HSE gives ordered SnSe₀.₅S₁.₅ (No. 166) a ΔH_mix relative to SnS₂ (Fd3̄m) and SnSe₂ (Fd3̄m) of 3.031 meV/atom.

SCAN predicts that Sn4Se7S (R3m) (remark: doubtful: it includes the strain energy of another functional's geometry) has a ΔH_mix relative to SnS₂ (Fd3̄m) and SnSe₂ (Fd3̄m) of 2.816 meV/atom.